DFT results

Q: What does PET-OMat-S (machine-learned potential) give for a neutral vacant Zn site (site 3 of 4) in Mg3Zn4S7 [Cm, No. 8] (42-atom simulation cell, with respect to the elemental phases)?
A: The defect formation energy is 4.12 eV.

Q: What does HSE06 hybrid DFT give for a neutral La interstitial in La8Ge5Sb [I-4, No. 82] (28-atom simulation cell, with respect to the elemental phases) (remark: doubtful: it includes the strain energy of another functional's geometry)?
A: The defect formation energy is 2.15 eV.

Q: What does PET-OMat-S (machine-learned potential) give for a neutral Hf-on-Pd antisite defect in HfTiMoPd [P4mm, No. 99] (32-atom simulation cell, with respect to the elemental phases)?
A: The defect formation energy is 2.19 eV.

Task: estimate the r²SCAN+SOC result for a neutral Zr interstitial in face-centered cubic zirconium (27-atom simulation cell, with respect to the elemental phases) (remark: doubtful: it includes the strain energy of another functional's geometry).
Answer: defect formation energy 3.86 eV

Task: estimate the r2SCAN meta-GGA result for a neutral Nb-on-Ti antisite defect in ordered TiTa0.5Nb0.5Co6 [P4/mmm, No. 123] (32-atom simulation cell, with respect to the elemental phases) (remark: doubtful: the cells may be in different spin or electronic states, so their differences needn't come from the stated change).
Answer: defect formation energy 0.34 eV

Q: What does r²SCAN+D3(BJ) give for a neutral vacant Cs site in CsBiSTe [R3m, No. 160] (28-atom simulation cell, with respect to the elemental phases)?
A: The defect formation energy is 3.34 eV.

Q: What does HSE06 hybrid DFT give for a neutral vacant Nb site in Ta5NbC6 [P-3m1, No. 164] (48-atom simulation cell, with respect to the elemental phases) (remark: doubtful: it includes the strain energy of another functional's geometry)?
A: The defect formation energy is 4.86 eV.

Task: estimate the r2SCAN meta-GGA result for a neutral vacant O site in LaNi2O4 [I41/a, No. 88] (28-atom simulation cell, with respect to the elemental phases).
Answer: defect formation energy 3.19 eV

Task: estimate the r2SCAN meta-GGA result for a neutral vacant Zr site in Zr2Pd9Cu [P4/mmm, No. 123] (24-atom simulation cell, with respect to the elemental phases).
Answer: defect formation energy 5.11 eV

Q: What does HSE06 hybrid DFT give for a neutral vacant Au site in Sc3Au2CuZn3 [P31m, No. 157] (27-atom simulation cell, with respect to the elemental phases) (remark: doubtful: it includes the strain energy of another functional's geometry)?
A: The defect formation energy is 1.92 eV.

Task: estimate the DFT-LDA result for a neutral Al vacancy (next to 2 Ag, 8 Al and 2 Cu) in TiAgCuAl9 [P4mm] (24-atom cell, from the pure elements) (remark: doubtful: it includes the strain energy of another functional's geometry).
Answer: defect formation energy 0.63 eV

Task: estimate the HSE06 hybrid DFT result for a neutral Cu-on-Co antisite in CoCuAl6 [Pmmm] (32-atom cell, from the pure elements) (remark: doubtful: it includes the strain energy of another functional's geometry).
Answer: defect formation energy 0.36 eV

Task: estimate the r2SCAN meta-GGA result for a neutral Rb vacancy (12-fold site) in Rb5NaO2Te [P4/mmm] (36-atom cell, from the pure elements).
Answer: defect formation energy 2.20 eV

Task: estimate the HSE06 hybrid DFT result for a neutral Se interstitial in CuMnSeTe [Cm, No. 8] (32-atom simulation cell, with respect to the elemental phases) (remark: doubtful: it includes the strain energy of another functional's geometry).
Answer: defect formation energy 1.17 eV

Task: estimate the DFT-LDA result for a neutral Te interstitial in Ni6AlTe2 [Cm, No. 8] (36-atom simulation cell, with respect to the elemental phases) (remark: doubtful: it includes the strain energy of another functional's geometry).
Answer: defect formation energy 2.14 eV

Q: What does OFR2 give for a neutral Al-on-Ag antisite in IrAgCu2Al4 [P3m1] (32-atom cell, from the pure elements) (remark: doubtful: it includes the strain energy of another functional's geometry)?
A: The defect formation energy is -0.05 eV.